| Crystal | Space group | Case | Theory | Result |
|---|---|---|---|---|
| Ni<sub>5</sub>Ge | Cmme, no. 67 | - | DFT-r2SCAN | average energy of a set of vacancies 0.92 eV |
| La<sub>2</sub>Pt<sub>2</sub>O<sub>7</sub> | Fd-3m, no. 227 | - | DFT-HSE06 | theoretical band-gap energy 2.51 eV |
| LaWO<sub>4</sub>I | Pc, no. 7 | - | r²SCAN+U | volume per atom 17.8 Å³ per atom |
| GeSiSe<sub>3</sub> | P2<sub>1</sub>/c, no. 14 | - | r²SCAN+D4 | net magnetic moment μ 0.00 Bohr magnetons per atom |
| Li<sub>5</sub>Ba<sub>6</sub>Cu<sub>5</sub>MgGe<sub>4</sub>Si<sub>2</sub>S<sub>24</sub> | P1, no. 1 | substitutional P on the S site | r²SCAN, against HSE06's band edges | acceptor ionization energy 1.03 eV; energy separation between the deepest defect level and the nearest band edge 1.03 eV; classical barrier for nonradiative carrier capture 3.53 eV |
| Pd<sub>3</sub>Bi<sub>4</sub> (11-1) surface | C2/m, no. 12 | - | DFT-r2SCAN | WF 4.21 eV |
| InAlO<sub>3</sub> | Pna2<sub>1</sub>, no. 33 | - | DFT-HSE06 | theoretical band-gap energy 4.19 eV |
| KCuHfTe<sub>2</sub>S | Cmcm, no. 63 | neutral vacant Cu site, Cu-rich | r²SCAN+rVV10 | formation energy 0.34 eV |
| YO | P4/nmm | - | r²SCAN+rVV10 | net magnetic moment μ 0.00 Bohr magnetons per atom |
| Al<sub>7</sub>Te<sub>10</sub> | R32, no. 155 | neutral vacant Al site | r²SCAN+rVV10 | vacancy-induced Δμ<sub>tot</sub> 0.95 μ_B |
| RbHf<sub>7</sub>Nb<sub>2</sub>N<sub>10</sub> | R-3m, no. 166 | - | DFT-r2SCAN | volume per atom 12.2 Å³ per atom |
| YGe3 | R-3m | - | DFT-r2SCAN | modulus of rigidity (G) 24 GPa; tensile modulus 63 GPa |